First-principles data

With ωB97M-V//ωB97X-D3(BJ), we obtain for the gas-phase dissociative ionization e⁻ + NbF4(NHMe) → NbF4 + NHMe⁺ (rearranged) + 2 e⁻ (remark: not checked against measurements) a thermochemical threshold energy at 0 K of 9.18 eV.

With PBE0-D3(BJ)//ωB97X-D3(BJ), we obtain for the gas-phase ion-pair dissociation e⁻ + WCl₃(OH) → WCl₂(OH)⁺ + Cl⁻ + e⁻ (remark: not checked against measurements; a ground state's spin is unsure) a thermochemical threshold energy at 0 K of 7.91 eV.

With B2GP-PLYP-D3(BJ)//ωB97X-D3(BJ), we obtain for the HfCl₂(NiPr₂) + Cl⁻ channel of DEA to gaseous HfCl₃(NiPr₂) (remark: not checked against measurements) a thermochemical threshold energy at 0 K of 1.94 eV.

Calculations on the gas-phase dissociative electron attachment e⁻ + SiBr(OMe)2 → Si(OMe)2 + Br⁻ with r²SCAN-D4//ωB97X-D3(BJ) (remark: not checked against measurements) yield a thermochemical threshold energy at 0 K of -0.94 eV.

With ωB97M-V//ωB97X-D3(BJ), we obtain for e + MoO₂I₂ → I + MoO₂I+ + 2e (dissociative ionization, gas phase) (remark: not checked against measurements) a thermochemical threshold energy at 0 K of 11.78 eV.

With B2GP-PLYP-D3(BJ)//ωB97X-D3(BJ), we obtain for e + CH₂FCH₂F → H + CH₂FCHF+ + 2e (dissociative ionization, gas phase) (parent molecule: 1,2-difluoroethane) (remark: this method's mean absolute error is over its lab check's limit) a thermochemical threshold energy at 0 K of 12.63 eV.

Calculations on dissociative ionization of gaseous ZnH(SH) by electron impact to give ZnH + SH⁺ + 2 e⁻ with CCSD(T)//ωB97X-D3(BJ) (remark: not checked against measurements) yield a thermochemical threshold energy at 0 K of 14.09 eV.

With PBE0-D3(BJ)//ωB97X-D3(BJ), we obtain for e + SiHClBr₂ → Br + SiHClBr+ + 2e (dissociative ionization, gas phase) (remark: not checked against measurements) a thermochemical threshold energy at 0 K of 11.65 eV.

Calculations on the gas-phase dissociative electron attachment e⁻ + In(MeCp) → In + MeCp⁻ with CCSD(T)//ωB97X-D3(BJ) (remark: not checked against measurements) yield a thermochemical threshold energy at 0 K of 1.49 eV.

With PBE0-D3(BJ)//ωB97X-D3(BJ), we obtain for the gas-phase dissociative electron attachment e⁻ + Nb(NEt2)3 → Nb(NEt2)2 + NEt2⁻ (remark: not checked against measurements) a thermochemical threshold energy at 0 K of 2.54 eV.

Calculations on the gas-phase dissociative electron attachment e⁻ + SnH3(OiPr) → SnH2(OiPr) + H⁻ with B2GP-PLYP-D3(BJ)//ωB97X-D3(BJ) (remark: not checked against measurements) yield a thermochemical threshold energy at 0 K of 2.53 eV.

Calculations on the reaction Mn(OH)₂(g) + e⁻ → Mn(OH)⁻(g) + OH(g) with B2GP-PLYP-D3(BJ)//ωB97X-D3(BJ) (remark: not checked against measurements) yield a thermochemical threshold energy at 0 K of 3.41 eV.